| crystal | symmetry | system | method | remark | result |
|---|---|---|---|---|---|
| AlH(CH₃)₂* → Al(CH₃)₂* + H* on Al/Rh-terminated RhAl(110) | - | - | harmonic transition-state theory on rev-vdW-DF2 | this method missed its lab check on barriers; a bond is so stretched that an adsorbate may be little more than its pieces | log₁₀ of the forward rate constant k_f (s⁻¹) at 200 °C 12.3; log₁₀ of the forward rate constant k_f (s⁻¹) at 300 °C 12.4; log₁₀ of the forward rate constant k_f (s⁻¹) at 400 °C 12.4 |
| Zr5Sb3P | P63/mcm | r2SCAN structure | HSE06 + Boltzmann transport with a constant mean free path | the same calculation in r2SCAN missed its lab check | 295 K Hall concentration (unsigned, from the mean Hall coefficient) 1.40 ×10²² cm⁻³; Hall mobility per nanometre of carrier mean free path (T = 295 K) 2.18 cm²/(V s) |
| clean Si(001)-2×1, calculated in a cell of four dimers | - | reaction SiH2Cl2(g) → SiH2Cl* + Cl* (dissociative adsorption; the two halves go to facing atoms of two dimer rows) at whichever two nearby dimer atoms give the lowest path (bare Si and bare Si), surface cell area 1.18 nm² | r2SCAN+rVV10 | not checked against measurements | adsorption energy before reaction (negative if bound) -0.45 eV; E(product, best site found) − E(separated reactants) -2.38 eV |
| W (110), bare | - | dichlorobis(cyclopentadienyl)hafnium adsorbed on a full inhibitor layer of acetylacetone (enol) (bound by Hacac → C5H7O2* + ½ H2; 2.7 per nm²), lateral cell area 1.48 nm², under 10 Pa of gas | transition-state theory on r2SCAN+rVV10 | not checked against measurements; with estimated vibrations | lg θ_eq for molecular adsorption at 250 °C, with no reactions considered -9.5 |